## trigonal RhSbTeO₆ (P-31c)
r²SCAN+rVV10 results
magnetic moment: 0.00 Bohr magnetons per atom

## tetragonal YMn₂SnSi (I4mm)
DFT-r2SCAN results
magnetic moment: 0.00 Bohr magnetons per atom